Compound & Space group & Case & Theory & Remark & Result \\
\hline
Si & P6$_{3}$/mmc & cleavage along the (0001) plane, hexagonal-diamond structure, cut between atomic planes 2.37 Å apart & DFT (r2SCAN) & not checked against measurements & unrelaxed cleavage energy (total for both faces) 3.27 J m-2; ideal cleavage strength (rigid separation) 22.9 GPa; displacement jump at peak traction 0.6 Å; unrelaxed cleavage energy per broken bond 2.59 eV \\
PTa & I4$_{1}$md & cleavage along the (100) plane, NbAs-type structure, a cut that shares one atomic plane's atoms between the two sides, with P outermost on one side and Ta and P on the other & RPBE on rescaled r²SCAN geometries & not checked against measurements & unrelaxed cleavage energy (total for both faces) 5.50 J m-2; ideal cleavage strength (rigid separation, estimated at the opening where the r2SCAN stress peaks) 38.6 GPa \\
AlNTi$_{2}$ & P6$_{3}$/mmc & cleavage along the (10-10) plane, MAX-phase structure, a corrugated cut whose sides interlock by 0.86 Å, with Al outermost on both sides & RPBE on rescaled r²SCAN geometries & not checked against measurements; this cut was chosen for its relaxed work, and a flat one may break fewer bonds & unrelaxed cleavage energy (total for both faces) 3.38 J m-2; ideal cleavage strength (rigid separation, estimated at the opening where the r2SCAN stress peaks) 26.3 GPa \\
InSb & F-43m & cleavage along the (111) plane, cut between atomic planes 2.84 Å apart, with In outermost on one side and Sb on the other & DFT (r2SCAN) & not checked against measurements; may depend on the slab's thickness & unrelaxed cleavage energy (total for both faces) 1.626 J m-2; unrelaxed cleavage energy per broken bond 1.89 eV \\